{"formula": "amorphous HfO2 on amorphous InGaZn4O7", "case": "O atom (bonded to 1 Ga at 1.86 Å, 2 Zn at 1.99 to 2.11 Å and 1 Hf at 2.31 Å; 2.9 Å from the defect's centre; 0.8 Å into the amorphous InGaZn4O7 from the interface) at an O vacancy with 2 N in place of 2 O beside it (charge +2; 0.8 Å into the amorphous InGaZn4O7 from the interface) in a stack", "xc": "HSE06 hybrid DFT", "remark": "one small model of the interface; includes a wider rearrangement of the stack; atoms move off their sites", "ground-state intrinsic atomic orbital charge q_IAO of O [e]": -1.07}
{"formula": "model 4 of the polar SiO2/4H-SiC interfaces", "case": "O atom (bonded to 1 H at 0.97 Å and 2 Si at 1.76 to 1.87 Å; bonded to the added H; 1.0 Å into the amorphous SiO2 from the interface at the Si face (0001) of 4H-SiC) at a regular C-C bond with added 2 H (charge +2; 0.1 Å into the 4H-SiC from the interface at the Si face (0001) of 4H-SiC) in a stack", "xc": "HSE06 hybrid DFT", "remark": "one small model of the interface; a bond of the stack has broken; the named bond stays whole, and another breaks", "ground-state intrinsic atomic orbital charge q_IAO of O [e]": -0.74}
{"formula": "Al2O3/SiO2 on Si(001)", "case": "O atom (bonded to 2 Si at 1.63 to 1.66 Å with an angle of 133°; 3.6 Å from the defect's centre; 0.8 Å into the amorphous SiO2 from the Si/SiO2 interface at the channel's upper face) at a Si dangling bond (backed by three Si) (charge 0; spin moment 1 μB; 0.5 Å into the Si from the Si/SiO2 interface at the channel's upper face) in a stack", "xc": "HSE06 hybrid DFT", "remark": "one small model of the interface", "ground-state intrinsic atomic orbital charge q_IAO of O [e]": -0.90}
{"formula": "Al2O3/In0.5Ga0.5As(001) stack (As-terminated substrate)", "case": "O atom (bonded to 2 Al at 1.69 to 1.70 Å with an angle of 137°; 3.1 Å from the defect's centre; 1.4 Å into the amorphous Al2O3 from the interface) at an O vacancy (charge 0; 1.0 Å into the amorphous Al2O3 from the interface) in a stack", "xc": "HSE06 hybrid DFT", "remark": "one small model of the interface; the alloy is an ordered stand-in; includes a wider rearrangement of the stack", "ground-state intrinsic atomic orbital charge q_IAO of O [e]": -0.95}
{"formula": "amorphous Al2O3 on amorphous InGa3Zn2O8", "case": "O atom (bonded to 1 O at 1.46 Å and 2 Al at 1.87 to 1.90 Å; bonded to the added O; 3.4 Å into the amorphous Al2O3 from the interface) at interstitial O (charge 0; 2.9 Å into the amorphous Al2O3 from the interface) in a stack", "xc": "HSE06 hybrid DFT", "remark": "one small model of the interface; includes a wider rearrangement of the stack", "ground-state intrinsic atomic orbital charge q_IAO of O [e]": -0.46}
{"formula": "amorphous Al2O3 on β-Ga2O3(-201)", "case": "O atom (bonded to 3 Al at 1.76 to 1.84 Å; 2.2 Å from the defect's centre; 2.8 Å into the amorphous Al2O3 from the interface) at an O vacancy (charge +2; 4.4 Å into the amorphous Al2O3 from the interface) in a stack", "xc": "HSE06 hybrid DFT", "remark": "one small model of the interface; the glass has partly ordered", "ground-state intrinsic atomic orbital charge q_IAO of O [e]": -0.88}
{"formula": "amorphous InGaZnO4 with an amorphous HfO2 overlayer", "case": "O atom (bonded to 1 H at 0.96 Å, 1 Zn at 2.15 Å and 2 In at 2.24 to 2.35 Å; bonded to the added H; 4.9 Å into the amorphous InGaZnO4 from the interface) at a Ga vacancy with added 2 H (charge -1; 4.0 Å into the amorphous InGaZnO4 from the interface) in a stack", "xc": "HSE06 hybrid DFT", "remark": "one small model of the interface; includes a wider rearrangement of the stack; the passivant doesn't stay bonded at the defect", "ground-state intrinsic atomic orbital charge q_IAO of O [e]": -0.84}
{"formula": "amorphous HfO2 on monolayer WSe2", "case": "O atom (bonded to 3 Hf at 2.14 to 2.23 Å; 5.1 Å from the defect's centre; 2.8 Å into the amorphous HfO2 from the interface) at interstitial H (charge -1; 1.2 Å into the amorphous HfO2 from the interface) in a stack", "xc": "HSE06 on HSE06+D3(BJ) geometries", "remark": "one small model of the interface", "ground-state intrinsic atomic orbital charge q_IAO of O [e]": -0.83}
{"formula": "amorphous HfO2 on single-layer MoS2", "case": "O atom (bonded to 1 O at 1.46 Å and 2 Hf at 2.25 to 2.26 Å; 0.0 Å from the defect's centre; 1.5 Å into the amorphous HfO2 from the interface) at an O dangling bond (backed by three Hf) (charge +1; 1.5 Å into the amorphous HfO2 from the interface) in a stack", "xc": "HSE06 on HSE06+D3(BJ) geometries", "remark": "one small model of the interface; the defect has rebonded away from its first site", "ground-state intrinsic atomic orbital charge q_IAO of O [e]": -0.45}
{"formula": "Al2O3 on Si(001)", "case": "O atom (bonded to 3 Al at 1.82 to 2.11 Å; 4.7 Å from the defect's centre; 6.7 Å into the amorphous Al2O3 from the interface) at an O vacancy (charge +2; 3.8 Å into the amorphous Al2O3 from the interface) in a stack", "xc": "HSE06 hybrid DFT", "remark": "one small model of the interface; includes a wider rearrangement of the stack; an unsure alignment", "ground-state intrinsic atomic orbital charge q_IAO of O [e]": -0.86}
{"formula": "model 2 of the GeO2/Ge(001) interface", "case": "O atom (bonded to 2 Ge at 1.72 to 1.81 Å with an angle of 117°; 2.5 Å from the defect's centre; 3.2 Å into the amorphous GeO2 from the interface) at an O dangling bond (backed by one Ge) (charge -1; 4.4 Å into the amorphous GeO2 from the interface) in a stack", "xc": "HSE06 hybrid DFT", "remark": "one small model of the interface", "ground-state intrinsic atomic orbital charge q_IAO of O [e]": -0.85}